## tetragonal NaBiS₂ (#92)
r2SCANh results
formation energy: -0.86 eV/atom

## monoclinic MgNi₁₈In₄SnN₆ (#12)
r2SCAN results
density: 8.58 g/cm³
energy above competing phases: 25 meV/atom
cohesive energy: 4.37 eV/atom
states at Fermi level: 0.30 per eV per atom